Simulation summary

| compound | symmetry | system | theory | result |
|---|---|---|---|---|
| orthorhombic PdTe$_{2}$ | Cmce | - | r2SCAN+rVV10 | E$_{exf}$ 31.9 meV/Å^2; energy of exfoliation 149 meV atom⁻¹; exfoliation energy for a more favorable stacking order 32.7 meV/Å^2 |
| orthorhombic SnS | Pnma | - | r2SCAN+rVV10 | E$_{exf}$ 28.7 meV/Å^2; energy of exfoliation 167 meV atom⁻¹; monolayer ionization potential 5.29 eV |
| trigonal YCl$_{3}$ | P$\bar{3}$1c | - | r2SCAN+rVV10 | E$_{exf}$ 9.2 meV/Å^2; energy of exfoliation 47 meV atom⁻¹; monolayer ionization potential 8.74 eV; electron affinity (EA) of a single layer 3.19 eV; layer thickness between outermost atomic planes 2.95 angstrom |
| monoclinic C$_{5}$H$_{4}$N$_{2}$O$_{4}$Zn | P2$_{1}$/c | - | r2SCAN+rVV10 | E$_{exf}$ 45.9 meV/Å^2; energy of exfoliation 54 meV atom⁻¹; exfoliation energy without layer relaxation 62.6 meV/Å^2; monolayer ionization potential 5.45 eV; electron affinity (EA) of a single layer 1.92 eV |
| HfGeSe4 | Cmc21 | - | r2SCAN+rVV10 | E$_{exf}$ 21.6 meV/Å^2; energy of exfoliation 69 meV atom⁻¹; monolayer ionization potential 5.34 eV |
| monoclinic Pd$_{3}$VTe$_{8}$ | C2/m | - | r2SCAN+rVV10 | E$_{exf}$ 34.7 meV/Å^2; energy of exfoliation 161 meV atom⁻¹; exfoliation energy for a more favorable stacking order 35.3 meV/Å^2; N(E$_{F}$) of the monolayer 0.49 per eV per atom; monolayer work function 4.90 eV |
| tetragonal Cu$_{2}$VS$_{4}$ | P$\bar{4}$2m | - | r2SCAN+rVV10 | E$_{exf}$ 18.6 meV/Å^2; energy of exfoliation 77 meV atom⁻¹; exfoliation energy for a more favorable stacking order 20.0 meV/Å^2; N(E$_{F}$) of the monolayer 0.52 per eV per atom; monolayer work function 6.05 eV |
| Mn3PtS8 | R-3m | - | r2SCAN+rVV10 | E$_{exf}$ 19.0 meV/Å^2; energy of exfoliation 63 meV atom⁻¹; exfoliation energy for a more favorable stacking order 19.6 meV/Å^2 |
| InAlSeS2 | Cmc21 | - | r2SCAN+rVV10 | E$_{exf}$ 16.4 meV/Å^2; energy of exfoliation 39 meV atom⁻¹; monolayer ionization potential 7.04 eV; electron affinity (EA) of a single layer 4.46 eV |
| TaSe2 | R3m | layer: kind 2 of 2 | r2SCAN+rVV10 | E$_{exf}$ 24.4 meV/Å^2; energy of exfoliation 85 meV atom⁻¹; N(E$_{F}$) of the monolayer 0.46 per eV per atom; monolayer work function 5.46 eV; M$_{tot}$ (monolayer) 0.81 μB per formula unit |
| trigonal Bi$_{2}$In$_{2}$Te$_{5}$ | P$\bar{3}$m1 | - | r2SCAN+rVV10 | E$_{exf}$ 20.5 meV/Å^2; energy of exfoliation 37 meV atom⁻¹; N(E$_{F}$) of the monolayer 0.52 per eV per atom; monolayer work function 5.00 eV; layer thickness between outermost atomic planes 15.01 angstrom |
| NaAlGeSe3 | P21/m | - | r2SCAN+rVV10 | E$_{exf}$ 29.8 meV/Å^2; energy of exfoliation 64 meV atom⁻¹; monolayer ionization potential 5.31 eV; electron affinity (EA) of a single layer 3.27 eV |
| PuICl | P3m1 | - | r2SCAN+rVV10 | E$_{exf}$ 13.9 meV/Å^2; energy of exfoliation 68 meV atom⁻¹; N(E$_{F}$) of the monolayer 0.82 per eV per atom; vacuum level difference between the two sides of the monolayer 0.03 eV |
| trigonal TiCl$_{2}$ | P$\bar{3}$m1 | - | r2SCAN+U+rVV10 | E$_{exf}$ 12.6 meV/Å^2; energy of exfoliation 50 meV atom⁻¹; monolayer ionization potential 5.26 eV; electron affinity (EA) of a single layer 3.13 eV |
| orthorhombic AsPO$_{4}$ | Pnma | - | r2SCAN+rVV10 | E$_{exf}$ 59.8 meV/Å^2; energy of exfoliation 179 meV atom⁻¹; monolayer ionization potential 9.10 eV; electron affinity (EA) of a single layer 4.08 eV; layer thickness between outermost atomic planes 4.97 angstrom |
| CH5B9Br5Cs | P4/nmm | - | r2SCAN+rVV10 | E$_{exf}$ 13.0 meV/Å^2; energy of exfoliation 22 meV atom⁻¹; monolayer ionization potential 6.34 eV; electron affinity (EA) of a single layer 2.39 eV |
| orthorhombic NaU$_{2}$O$_{2}$Br$_{6}$ | Immm | - | r2SCAN+rVV10 | E$_{exf}$ 12.4 meV/Å^2; energy of exfoliation 55 meV atom⁻¹; monolayer ionization potential 5.99 eV; electron affinity (EA) of a single layer 5.47 eV |
| SiP | R-3m | - | r2SCAN+rVV10 | E$_{exf}$ 17.7 meV/Å^2; energy of exfoliation 48 meV atom⁻¹; monolayer ionization potential 6.13 eV; electron affinity (EA) of a single layer 4.18 eV |
| rhombohedral Sr$_{2}$CoIr | R3m | - | r2SCAN+rVV10 | E$_{exf}$ 45.9 meV/Å^2; energy of exfoliation 168 meV atom⁻¹; N(E$_{F}$) of the monolayer 0.74 per eV per atom; monolayer work function 2.94 eV; M$_{tot}$ (monolayer) 2.53 μB per formula unit |
| rhombohedral Bi$_{2}$TeSe$_{2}$ | R$\bar{3}$m | - | r2SCAN+rVV10 | E$_{exf}$ 18.7 meV/Å^2; energy of exfoliation 58 meV atom⁻¹; monolayer ionization potential 6.17 eV |
| AsTe2 | Pnma | - | r2SCAN+rVV10 | E$_{exf}$ 29.2 meV/Å^2; energy of exfoliation 169 meV atom⁻¹; N(E$_{F}$) of the monolayer 0.34 per eV per atom; monolayer work function 4.45 eV; layer thickness between outermost atomic planes 3.33 angstrom |
| rhombohedral Ba$_{8}$Rh$_{3}$O | R$\bar{3}$m | - | r2SCAN+rVV10 | E$_{exf}$ 32.1 meV/Å^2; energy of exfoliation 172 meV atom⁻¹; exfoliation energy for a more favorable stacking order 33.6 meV/Å^2; N(E$_{F}$) of the monolayer 0.69 per eV per atom; monolayer work function 2.49 eV |
| trigonal Cr$_{3}$SBr$_{4}$Cl$_{3}$ | P3m1 | - | r2SCAN+U+rVV10 | E$_{exf}$ 14.9 meV/Å^2; energy of exfoliation 59 meV atom⁻¹; vacuum level difference between the two sides of the monolayer 0.56 eV; M$_{tot}$ (monolayer) 9 μB per formula unit |
| rhombohedral Ge$_{4}$As$_{2}$Te$_{7}$ | R$\bar{3}$m | - | r2SCAN+rVV10 | E$_{exf}$ 20.6 meV/Å^2; energy of exfoliation 23 meV atom⁻¹; monolayer ionization potential 4.45 eV |
| tetragonal CaBiSe$_{2}$F | P4/nmm | - | r2SCAN+rVV10 | E$_{exf}$ 32.9 meV/Å^2; energy of exfoliation 54 meV atom⁻¹; monolayer ionization potential 5.18 eV; electron affinity (EA) of a single layer 4.17 eV |
| trigonal LaPtI | P$\bar{3}$m1 | - | r2SCAN+rVV10 | E$_{exf}$ 13.7 meV/Å^2; energy of exfoliation 38 meV atom⁻¹; monolayer ionization potential 5.36 eV |
| triclinic SrIn(BF$_{4}$)F$_{2}$ | P1 | - | r2SCAN+rVV10 | E$_{exf}$ 11.3 meV/Å^2; energy of exfoliation 27 meV atom⁻¹; exfoliation energy without layer relaxation 16.3 meV/Å^2; vacuum level difference between the two sides of the monolayer 1.02 eV |
| monoclinic CuVCl$_{4}$ | P2/m | - | r2SCAN+U+rVV10 | E$_{exf}$ 13.4 meV/Å^2; energy of exfoliation 49 meV atom⁻¹; exfoliation energy for a more favorable stacking order 13.9 meV/Å^2; N(E$_{F}$) of the monolayer 0.58 per eV per atom |
| PtTiS4 | P2/m | - | r2SCAN+rVV10 | E$_{exf}$ 20.8 meV/Å^2; energy of exfoliation 71 meV atom⁻¹; monolayer ionization potential 6.22 eV |
| rhombohedral BaSrPtGe | R3m | - | r2SCAN+rVV10 | E$_{exf}$ 33.8 meV/Å^2; energy of exfoliation 143 meV atom⁻¹; vacuum level difference between the two sides of the monolayer 0.03 eV; layer thickness between outermost atomic planes 3.88 angstrom; lattice strain on going from bulk to free-standing monolayer 1.4 % |
| rhombohedral Ca$_{2}$P$_{2}$Se$_{6}$ | R$\bar{3}$ | - | r2SCAN+rVV10 | E$_{exf}$ 14.2 meV/Å^2; energy of exfoliation 57 meV atom⁻¹; monolayer ionization potential 6.69 eV; electron affinity (EA) of a single layer 3.88 eV |
| monoclinic C$_{6}$H$_{10}$N$_{8}$O$_{12}$Sr | C2/c | - | r2SCAN+rVV10 | E$_{exf}$ 46.9 meV/Å^2; energy of exfoliation 65 meV atom⁻¹; exfoliation energy without layer relaxation 61.6 meV/Å^2; monolayer ionization potential 8.21 eV |